Computed values

When In substituting for Al in AlB2N3 (space group P63mc) (25% In) is calculated with r²SCAN, the cell parameter a is 2.773 angstrom, the unit-cell edge length c is 13.90 angstrom, the average distance from the dopant site to its 4 nearest neighbors is 2.050 angstrom and the ΔV/V (per-atom volumes) is 4.283 %. When ZrSSe (space group P3m1, No. 156) is calculated with r²SCAN+D3(BJ), the cell parameter a is 3.728 angstrom and the unit-cell edge length c is 24.04 angstrom. When an indium substitutional on titanium (6-fold site) in ε-titanium(II) oxide (1 in 18) is calculated with r²SCAN, the cell parameter a is 4.996 angstrom, the unit-cell edge length c is 2.925 angstrom, the average distance from the dopant site to its 6 nearest neighbors is 2.279 angstrom and the ΔV/V (per-atom volumes) is 2.754 %. When Ga5AlAs5Sb (space group Pm) is calculated with r²SCAN, the cell parameter a is 7.039 angstrom, the b-axis lattice constant is 4.065 angstrom and the unit-cell edge length c is 9.954 angstrom. When Al2GaInN4 (space group P-42c, No. 112) is calculated with r²SCAN, the cell parameter a is 4.567 angstrom and the unit-cell edge length c is 9.040 angstrom. We ran r²SCAN on Si substituting for Sb in NaGeSb (space group P63mc) (1 in 8) and found that its cell parameter a is 4.046 angstrom, its unit-cell edge length c is 11.44 angstrom, its average distance from the dopant site to its 3 nearest neighbors is 2.471 angstrom and its ΔV/V (per-atom volumes) is -2.812 %. We ran r²SCAN on Ga3AlAs2Sb2 (space group Pm) and found that its cell parameter a is 7.232 angstrom, its b-axis lattice constant is 4.178 angstrom and its unit-cell edge length c is 7.244 angstrom. When a bismuth substitutional on platinum in PtTiSr2O6 (space group I4/m, No. 87) (1 in 4) is calculated with r²SCAN, the cell parameter a is 5.575 angstrom, the unit-cell edge length c is 8.033 angstrom, the average distance from the dopant site to its 6 nearest neighbors is 2.143 angstrom and the ΔV/V (per-atom volumes) is 3.236 %.